DFT results

trigonal AlGa3In2N6 [P3m1], neutral Ga monovacancy (site 1 of 3), supercell of 36 atoms by DFT-PBE (remark: doubtful: the moment doesn't fit the electron count, so bands are partly filled on this k-mesh) → net spin moment of the cell 2.75 μB, largest spin moment on one atom 0.531 μB
orthorhombic InScYN3 [Imm2], neutral Sc monovacancy, supercell of 30 atoms by DFT-r2SCAN (remark: doubtful: two programs disagree under PBEsol) → net spin moment of the cell 2.994 μB